According to PBEsol on HSE06 geometries, the In_{Si}–C_{i} complex in Si-I (q = 0, S = 1/2, approximate Cs symmetry) (remark: sensitive to the k-mesh) has a net spin on all the C atoms of 0.21 electrons, a net spin on all the In atoms of 0.01 electrons and a net spin on all the Si atoms of 0.79 electrons.
According to PBEsol on HSE06 geometries, the point defect Si_{i} in 3C-SiC (F-43m, no. 216) (3C polytype, charge state +1, S = 1/2, approximately Cs symmetry) (remark: this charge is never the stable one; the state is in doubt) has a net spin on all the C atoms of 0.34 electrons and a net spin on all the Si atoms of 0.66 electrons.
According to DD-PBE0 on HSE06 geometries, Cl on C's site in C (Fd-3m) (charge 0, spin 3/2, about C2v symmetry) (remark: the ground state is unsure) has a net spin on all the C atoms of 2.43 electrons and a net spin on all the Cl atoms of 0.57 electrons.
According to DD-PBE0 on HSE06 geometries, the C_{N}–O_{i} complex in beta-Si3N4 (0 charge state, spin-1/2, at the N site with 3 Si neighbors at an average distance of 1.74 Å, near-Cs symmetry) has a net spin on all the C atoms of 0.13 electrons, a net spin on all the N atoms of 0.09 electrons, a net spin on all the O atoms of 0.67 electrons and a net spin on all the Si atoms of 0.11 electrons.
According to HSE06, the C_{Si}–Ge_{Si} complex in alpha-quartz SiO2 (q = +1, S = 1/2, approximately C1 symmetry) has a net spin on all the C atoms of 0.00 electrons, a net spin on all the Ge atoms of 0.00 electrons, a net spin on all the O atoms of 1.00 electrons and a net spin on all the Si atoms of 0.00 electrons.